DFT results

Ni dopant at the fcc-Cu Σ17[001](410) STGB, solute swapped for a Cu atom 2.7 Å from the plane of the boundary, one per 0.79 nm² of boundary area
functional: DFT-r2SCAN
remark: this method missed its lab check
segregation energy from a substitutional site in bulk Cu (negative if bound): 0.05 eV